Q: What does r²SCAN give for an In atom (bonded to 5 O; 3.92 Å from the defect) at an O vacancy (charge 0; the missing O was bonded to 2 In and 1 Zn; nearest metals Zn at 1.7 Å, In at 1.9 Å, In at 2.4 Å, Zn at 2.9 Å and Zn at 3.1 Å) in InGaZnO4 quenched into the amorphous state at 270 K ps⁻¹ (remark: not checked against measurements; a learned potential made the glass; with the core hole its sign may differ)?
A: The In 1s BE shift (initial state only) vs. mean In BE of the defect-free film is 0.29 eV and the initial-state chemical shift of the In 1s XPS binding energy from the same atom's defect-free value is 0.15 eV.